At the vdW-DF-cx level, Sn2VSe6 [R-3] (remark: not the ground state; doubtful: it includes the strain energy of another functional's geometry) shows a ΔEf of -0.46 eV per atom.
At the DFT-PBEsol level, MoSiN2 [P3m1] shows a ΔEf of -0.74 eV per atom.
According to r2SCAN+rVV10, ZrV3C4 [Pmm2] (remark: doubtful: it includes the strain energy of another functional's geometry) has a ΔEf of -0.10 eV per atom.
According to PET-MAD-S 1.6 (machine-learned potential), ordered Hf0.25Zr0.25Ti0.5Ge0.5Si1.5 [C2] has a ΔEf of -0.45 eV per atom.
At the hybrid DFT (HSE06) level, Al2Y2Se [R-3m] (remark: doubtful: it includes the strain energy of another functional's geometry) shows a ΔEf of -1.12 eV per atom.
At the LAK level, MoZr2N [Immm] (remark: doubtful: it includes the strain energy of another functional's geometry) shows a ΔEf of -0.66 eV per atom.
At the PET-OMAD-S (machine-learned potential) level, In4NP2As [Pmm2] shows a ΔEf of -0.07 eV per atom.
According to r2SCAN+D4, InTl3Ba4P4 [Cm] (remark: doubtful: it includes the strain energy of another functional's geometry) has a ΔEf of -0.82 eV per atom.